First-principles data

Ni₇Si₃ (C2/m) by phonons alone in r²SCAN, at 300 K → mean free path of electrons at 300 K in r2SCAN, with any correction for spin-orbit coupling 6.4 nm, phonon-limited resistivity at 300 K in r2SCAN, with any correction for spin-orbit coupling 21.99 μΩ cm
YZr₃N₄ (Pm3̄m) by phonons alone in r²SCAN, at 300 K → mean free path of electrons at 300 K in r2SCAN, with any correction for spin-orbit coupling 5.4 nm, phonon-limited resistivity at 300 K 16.88 μΩ cm
Sc₅Hf₃N₈ (R3̄m) by the Boltzmann equation for a metal (on r²SCAN's electron-phonon coupling, with PBEsol's spin-orbit correction) → mean free path of electrons at 300 K in r2SCAN, with any correction for spin-orbit coupling 12.8 nm, phonon-limited resistivity at 300 K in r2SCAN, with any correction for spin-orbit coupling 10.23 μΩ cm, resistivity at 300 K of a square wire 8 nm wide in r2SCAN, with any correction for spin-orbit coupling 26.9 μΩ cm, Drude lifetime of the electrons at 300 K in r2SCAN, with any correction for spin-orbit coupling 13.1 fs, ratio of the highest to the lowest resistivity by direction in r2SCAN, with any correction for spin-orbit coupling 1.01, phonon-limited resistivity at 300 K along the best direction in r2SCAN, with any correction for spin-orbit coupling 10.21 μΩ cm
KCu₃As₂ (C2/m) by phonons alone in r²SCAN, at 300 K → mean free path of electrons at 300 K in r2SCAN, with any correction for spin-orbit coupling 5.4 nm, phonon-limited resistivity at 300 K in r2SCAN, with any correction for spin-orbit coupling 37.06 μΩ cm
TaNb (Cmmm) by the Boltzmann equation for a metal (on r²SCAN's electron-phonon coupling, with PBEsol's spin-orbit correction) → mean free path of electrons at 300 K in r2SCAN, with any correction for spin-orbit coupling 2.6 nm, phonon-limited resistivity at 300 K in r2SCAN, with any correction for spin-orbit coupling 19.03 μΩ cm, resistivity at 300 K of a square wire 8 nm wide in r2SCAN, with any correction for spin-orbit coupling 23.5 μΩ cm, Drude lifetime of the electrons at 300 K in r2SCAN, with any correction for spin-orbit coupling 3.6 fs, ratio of the highest to the lowest resistivity by direction 1.06, phonon-limited resistivity at 300 K along the best direction 18.32 μΩ cm
Sc₆AsS₅ (C2/m) by phonons alone in r²SCAN, at 300 K → mean free path of electrons at 300 K in r2SCAN, with any correction for spin-orbit coupling 3.9 nm, phonon-limited resistivity at 300 K 30.56 μΩ cm
Ba₅YO₆ (C2/m) by phonons alone in r²SCAN, at 300 K → mean free path of electrons at 300 K in r2SCAN, with any correction for spin-orbit coupling 7.5 nm, phonon-limited resistivity at 300 K in r2SCAN, with any correction for spin-orbit coupling 57.92 μΩ cm
BaPtGe (P2₁3) by the Boltzmann equation for a metal (on r²SCAN's electron-phonon coupling, with PBEsol's spin-orbit correction) → mean free path of electrons at 300 K in r2SCAN, with any correction for spin-orbit coupling 12.0 nm, phonon-limited resistivity at 300 K 40.74 μΩ cm, resistivity at 300 K of a square wire 8 nm wide in r2SCAN, with any correction for spin-orbit coupling 87.5 μΩ cm, Drude lifetime of the electrons at 300 K in r2SCAN, with any correction for spin-orbit coupling 22.8 fs, ratio of the highest to the lowest resistivity by direction in r2SCAN, with any correction for spin-orbit coupling 1.00, phonon-limited resistivity at 300 K along the best direction in r2SCAN, with any correction for spin-orbit coupling 40.74 μΩ cm
Sc₂Zr₂N₃ (C2/m) by phonons alone in r²SCAN, at 300 K → mean free path of electrons at 300 K in r2SCAN, with any correction for spin-orbit coupling 6.2 nm, phonon-limited resistivity at 300 K 39.07 μΩ cm
PdTeSe (P3m1) by the Boltzmann equation for a metal (on r²SCAN's electron-phonon coupling, with PBEsol's spin-orbit correction) → mean free path of electrons at 300 K in r2SCAN, with any correction for spin-orbit coupling 6.4 nm, phonon-limited resistivity at 300 K in r2SCAN, with any correction for spin-orbit coupling 27.76 μΩ cm, resistivity at 300 K of a square wire 8 nm wide in r2SCAN, with any correction for spin-orbit coupling 45.2 μΩ cm, Drude lifetime of the electrons at 300 K in r2SCAN, with any correction for spin-orbit coupling 8.5 fs, ratio of the highest to the lowest resistivity by direction 1.20, phonon-limited resistivity at 300 K along the best direction 26.21 μΩ cm
Ba2IrGe (R3m) by the Boltzmann equation for a metal (on r²SCAN's electron-phonon coupling, with PBEsol's spin-orbit correction) → mean free path of electrons at 300 K in r2SCAN, with any correction for spin-orbit coupling 3.1 nm, phonon-limited resistivity at 300 K in r2SCAN, with any correction for spin-orbit coupling 91.61 μΩ cm, resistivity at 300 K of a square wire 8 nm wide in r2SCAN, with any correction for spin-orbit coupling 76.1 μΩ cm, Drude lifetime of the electrons at 300 K 7.6 fs, ratio of the highest to the lowest resistivity by direction in r2SCAN, with any correction for spin-orbit coupling 18.98, phonon-limited resistivity at 300 K along the best direction in r2SCAN, with any correction for spin-orbit coupling 62.68 μΩ cm
Na₂Au₃Ge (R3̄m) by the Boltzmann equation for a metal (on r²SCAN's electron-phonon coupling, with PBEsol's spin-orbit correction) → mean free path of electrons at 300 K in r2SCAN, with any correction for spin-orbit coupling 10.2 nm, phonon-limited resistivity at 300 K in r2SCAN, with any correction for spin-orbit coupling 16.96 μΩ cm, resistivity at 300 K of a square wire 8 nm wide in r2SCAN, with any correction for spin-orbit coupling 20.8 μΩ cm, Drude lifetime of the electrons at 300 K in r2SCAN, with any correction for spin-orbit coupling 8.7 fs, ratio of the highest to the lowest resistivity by direction in r2SCAN, with any correction for spin-orbit coupling 2.71, phonon-limited resistivity at 300 K along the best direction in r2SCAN, with any correction for spin-orbit coupling 9.82 μΩ cm
Hf3TiN4 (R-3m) by the Boltzmann equation for a metal (on r²SCAN's electron-phonon coupling, with PBEsol's spin-orbit correction) → mean free path of electrons at 300 K in r2SCAN, with any correction for spin-orbit coupling 3.8 nm, phonon-limited resistivity at 300 K in r2SCAN, with any correction for spin-orbit coupling 23.91 μΩ cm, resistivity at 300 K of a square wire 8 nm wide in r2SCAN, with any correction for spin-orbit coupling 32.4 μΩ cm, Drude lifetime of the electrons at 300 K in r2SCAN, with any correction for spin-orbit coupling 4.2 fs, ratio of the highest to the lowest resistivity by direction 1.15, phonon-limited resistivity at 300 K along the best direction 22.88 μΩ cm
BaHg (Pm3̄m) by the Boltzmann equation for a metal (on r²SCAN's electron-phonon coupling, with PBEsol's spin-orbit correction) → mean free path of electrons at 300 K in r2SCAN, with any correction for spin-orbit coupling 6.3 nm, phonon-limited resistivity at 300 K in r2SCAN, with any correction for spin-orbit coupling 27.37 μΩ cm, resistivity at 300 K of a square wire 8 nm wide in r2SCAN, with any correction for spin-orbit coupling 38.9 μΩ cm, Drude lifetime of the electrons at 300 K 8.67 fs, ratio of the highest to the lowest resistivity by direction in r2SCAN, with any correction for spin-orbit coupling 1.00, phonon-limited resistivity at 300 K along the best direction in r2SCAN, with any correction for spin-orbit coupling 27.37 μΩ cm
CaRuSi₂ (P2₁/m) by phonons alone in r²SCAN, at 300 K → mean free path of electrons at 300 K in r2SCAN, with any correction for spin-orbit coupling 7.5 nm, phonon-limited resistivity at 300 K in r2SCAN, with any correction for spin-orbit coupling 27.02 μΩ cm
Sc₃GeS₂ (Immm) by phonons alone in r²SCAN, at 300 K → mean free path of electrons at 300 K in r2SCAN, with any correction for spin-orbit coupling 10.4 nm, phonon-limited resistivity at 300 K 18.67 μΩ cm
ZrNbSi (Pnma) by phonons alone in r²SCAN, at 300 K → mean free path of electrons at 300 K in r2SCAN, with any correction for spin-orbit coupling 5.7 nm, phonon-limited resistivity at 300 K in r2SCAN, with any correction for spin-orbit coupling 37.88 μΩ cm
GaSnO₂ (R3̄m) by the Boltzmann equation for a metal (on r²SCAN's electron-phonon coupling, with PBEsol's spin-orbit correction) → mean free path of electrons at 300 K in r2SCAN, with any correction for spin-orbit coupling 20.7 nm, phonon-limited resistivity at 300 K in r2SCAN, with any correction for spin-orbit coupling 8.53 μΩ cm, resistivity at 300 K of a square wire 8 nm wide in r2SCAN, with any correction for spin-orbit coupling 14.8 μΩ cm, Drude lifetime of the electrons at 300 K 13.2 fs, ratio of the highest to the lowest resistivity by direction in r2SCAN, with any correction for spin-orbit coupling 18.91, phonon-limited resistivity at 300 K along the best direction in r2SCAN, with any correction for spin-orbit coupling 5.84 μΩ cm
Pt3Cu4Zn (Immm) by the Boltzmann equation for a metal (on r²SCAN's electron-phonon coupling, with PBEsol's spin-orbit correction) → mean free path of electrons at 300 K in r2SCAN, with any correction for spin-orbit coupling 20.4 nm, phonon-limited resistivity at 300 K 8.72 μΩ cm, resistivity at 300 K of a square wire 8 nm wide in r2SCAN, with any correction for spin-orbit coupling 23.1 μΩ cm, Drude lifetime of the electrons at 300 K in r2SCAN, with any correction for spin-orbit coupling 27.8 fs, ratio of the highest to the lowest resistivity by direction in r2SCAN, with any correction for spin-orbit coupling 1.85, phonon-limited resistivity at 300 K along the best direction in r2SCAN, with any correction for spin-orbit coupling 6.35 μΩ cm
V₃W₅ (P4/mmm) by the Boltzmann equation for a metal (on r²SCAN's electron-phonon coupling, with PBEsol's spin-orbit correction) → mean free path of electrons at 300 K in r2SCAN, with any correction for spin-orbit coupling 17.0 nm, phonon-limited resistivity at 300 K 5.84 μΩ cm, resistivity at 300 K of a square wire 8 nm wide in r2SCAN, with any correction for spin-orbit coupling 15.8 μΩ cm, Drude lifetime of the electrons at 300 K in r2SCAN, with any correction for spin-orbit coupling 21.0 fs, ratio of the highest to the lowest resistivity by direction in r2SCAN, with any correction for spin-orbit coupling 1.78, phonon-limited resistivity at 300 K along the best direction in r2SCAN, with any correction for spin-orbit coupling 4.99 μΩ cm
Ti₃CuO (Cmcm) by phonons alone in r²SCAN, at 300 K → mean free path of electrons at 300 K in r2SCAN, with any correction for spin-orbit coupling 2.0 nm, phonon-limited resistivity at 300 K in r2SCAN, with any correction for spin-orbit coupling 88.69 μΩ cm
La4Co (I41/amd) by phonons alone in r²SCAN, at 300 K → mean free path of electrons at 300 K in r2SCAN, with any correction for spin-orbit coupling 1.4 nm, phonon-limited resistivity at 300 K in r2SCAN, with any correction for spin-orbit coupling 194.50 μΩ cm
Ca₂PdGe₃ (P6/mmm) by phonons alone in r²SCAN, at 300 K → mean free path of electrons at 300 K in r2SCAN, with any correction for spin-orbit coupling 11.5 nm, phonon-limited resistivity at 300 K 30.43 μΩ cm
Hf4WN4 (I4/m) by the Boltzmann equation for a metal (on r²SCAN's electron-phonon coupling, with PBEsol's spin-orbit correction) → mean free path of electrons at 300 K in r2SCAN, with any correction for spin-orbit coupling 8.4 nm, phonon-limited resistivity at 300 K in r2SCAN, with any correction for spin-orbit coupling 39.36 μΩ cm, resistivity at 300 K of a square wire 8 nm wide in r2SCAN, with any correction for spin-orbit coupling 56.2 μΩ cm, Drude lifetime of the electrons at 300 K in r2SCAN, with any correction for spin-orbit coupling 10.4 fs, ratio of the highest to the lowest resistivity by direction 2.53, phonon-limited resistivity at 300 K along the best direction 31.43 μΩ cm
Sc₅GeTe₄ (I4/m) by the Boltzmann equation for a metal (on r²SCAN's electron-phonon coupling, with PBEsol's spin-orbit correction) → mean free path of electrons at 300 K in r2SCAN, with any correction for spin-orbit coupling 4.7 nm, phonon-limited resistivity at 300 K in r2SCAN, with any correction for spin-orbit coupling 42.03 μΩ cm, resistivity at 300 K of a square wire 8 nm wide in r2SCAN, with any correction for spin-orbit coupling 42.0 μΩ cm, Drude lifetime of the electrons at 300 K in r2SCAN, with any correction for spin-orbit coupling 10.6 fs, ratio of the highest to the lowest resistivity by direction 1.61, phonon-limited resistivity at 300 K along the best direction 31.44 μΩ cm
ScTiN₂ (R3̄m) by phonons alone in r²SCAN, at 300 K → mean free path of electrons at 300 K in r2SCAN, with any correction for spin-orbit coupling 6.8 nm, phonon-limited resistivity at 300 K 15.26 μΩ cm
antiperovskite Sc₃InN (Pm3̄m) by phonons alone in r²SCAN, at 300 K → mean free path of electrons at 300 K in r2SCAN, with any correction for spin-orbit coupling 9.8 nm, phonon-limited resistivity at 300 K 21.44 μΩ cm
NbV₂B₄ (Immm) by phonons alone in r²SCAN, at 300 K → mean free path of electrons at 300 K in r2SCAN, with any correction for spin-orbit coupling 9.0 nm, phonon-limited resistivity at 300 K 13.02 μΩ cm
Hf2MoIn (P4/mmm) by the Boltzmann equation for a metal (on r²SCAN's electron-phonon coupling, with PBEsol's spin-orbit correction) → mean free path of electrons at 300 K in r2SCAN, with any correction for spin-orbit coupling 6.4 nm, phonon-limited resistivity at 300 K 31.96 μΩ cm, resistivity at 300 K of a square wire 8 nm wide in r2SCAN, with any correction for spin-orbit coupling 46.2 μΩ cm, Drude lifetime of the electrons at 300 K in r2SCAN, with any correction for spin-orbit coupling 10.1 fs, ratio of the highest to the lowest resistivity by direction in r2SCAN, with any correction for spin-orbit coupling 1.33, phonon-limited resistivity at 300 K along the best direction in r2SCAN, with any correction for spin-orbit coupling 29.31 μΩ cm
ScZr4N4 (I4/m) by phonons alone in r²SCAN, at 300 K → mean free path of electrons at 300 K in r2SCAN, with any correction for spin-orbit coupling 5.0 nm, phonon-limited resistivity at 300 K in r2SCAN, with any correction for spin-orbit coupling 34.95 μΩ cm
Ti2Mo2C3 (C2/m) by phonons alone in r²SCAN, at 300 K → mean free path of electrons at 300 K in r2SCAN, with any correction for spin-orbit coupling 7.5 nm, phonon-limited resistivity at 300 K in r2SCAN, with any correction for spin-orbit coupling 21.45 μΩ cm
ScMoB4 (Immm) by phonons alone in r²SCAN, at 300 K → mean free path of electrons at 300 K in r2SCAN, with any correction for spin-orbit coupling 7.1 nm, phonon-limited resistivity at 300 K 15.33 μΩ cm